Computed values

We ran ωB97X-D3(BJ) on gaseous Ge(iPr)Cl3⁺ (doublet, cation of: trichloro(isopropyl)germane) and found that its Hirshfeld charge on Ge is 0.50 e, its Hirshfeld charge q(iPr) is 0.47 e, its Hirshfeld partial charge on each chlorine atom is 0.01 e, its Hirshfeld spin population ρ_spin(Ge) is 0.18, its Hirshfeld spin population on the isopropyl ligand is 0.61 and its Hirshfeld atomic spin population of each Cl is 0.07.
When interstitial Al in Ru2Al3 [I4/mmm] is calculated with r²SCAN + dilute-defect thermodynamics (remark: not checked against measurements; a host atom left its site as it relaxed), the low-temperature effective formation energy at exact stoichiometry is 5.35 eV.
When a Ga atom (bonded to 4 O; 3.19 Å from the defect) at interstitial H (charge +1; as a hydroxyl; nearest metals Ga at 2.4 Å, Ga at 2.4 Å, Ga at 2.7 Å, Ga at 2.8 Å and Ga at 3.2 Å) in amorphous In-Ga-Zn oxide (In:Ga:Zn = 1:2:1) is calculated with r2SCAN meta-GGA (remark: such values missed their lab check; a learned potential made the glass; includes a lasting rearrangement of the glass), the ⁷¹Ga C_Q is 12.9 MHz and the quadrupolar asymmetry parameter ηQ is 0.32.
When a Zn atom (bonded to 4 O; 2.58 Å from the defect) at interstitial H (charge -1; as a hydroxyl; nearest metals Zn at 2.4 Å, Zn at 2.4 Å, Zn at 2.6 Å, In at 2.6 Å and In at 2.7 Å) in amorphous In-Ga-Zn oxide (In:Ga:Zn = 3:1:2) is calculated with LAK on r²SCAN geometries (remark: such values missed their lab check; a learned potential made the glass; it may ionize in a larger cell; metals trap two of the electrons, and in HSE06 such forms are almost never as stable as charge +1), the zinc-67 quadrupolar coupling C_Q is 17.1 MHz.
When a Ga atom (bonded to 4 O; 3.98 Å from the defect) at an O vacancy holding one H (charge -1; as H on metal; the missing O was bonded to 2 Ga and 1 Zn; nearest metals Ga at 1.6 Å, Ga at 1.7 Å, Zn at 2.1 Å, Zn at 2.6 Å and Zn at 3.5 Å) in amorphous Ga-Zn oxide (Ga:Zn = 1:2) is calculated with HSE06 on r²SCAN geometries (remark: such values missed their lab check; a learned potential made the glass; metals trap two of the electrons, and in HSE06 such forms are almost never as stable as charge +1), the ⁷¹Ga C_Q is -21.0 MHz.
We ran DD-r²SCAN on a N substitutional on O (N_{O}) in β-Ga2O3 (on the O site with 3 Ga neighbours at a mean 1.87 Å, net spin 0 μB at charge +1 and 1 μB at charge 0) and found that its transition level ε(+1/0) measured from the VBM is 2.01 eV and its transition level ε(+1/0) measured down from the CBM is 3.53 eV.
We ran HSE06 on r²SCAN geometries on an O atom (neighbours Ga at 1.84 Å (which has 3 O), Ga at 1.87 Å (5 O), In at 2.10 Å (6 O); 3.12 Å from the defect) at an O vacancy (charge +1; the missing O was bonded to 1 In and 2 Ga; nearest metals Ga at 1.8 Å, Ga at 2.0 Å, In at 2.3 Å, Ga at 3.4 Å and Zn at 3.6 Å) in amorphous 2:3:1 indium-gallium-zinc oxide (remark: a learned potential made the glass; this form is never the stable one in HSE06) and found that its s-projected atomic spin population (PAW sphere) is 0.006 electrons and its p-orbital spin population in the atom's PAW sphere is 0.038 electrons.
When cyclo[CCCHCHCHCH] on Ru/Si-terminated CsCl-type RuSi(110) is calculated with RPBE//rev-vdW-DF2 (remark: the same calculation in rev-vdW-DF2 missed its lab check), the formation energy w.r.t. CH4(g) + H2(g) is 8.59 eV.